Simulation summary

We ran HSE06 (relaxed in HSE06) on H at an interstitial site in amorphous In-Ge oxide (In:Ge = 5:1 at. ratio) (remark: a learned potential made the glass; probably too shallow; leaves out levels buried in the valence band) and found that its σ_sites of the occupied KS H level, charge -1 is 0.17 eV.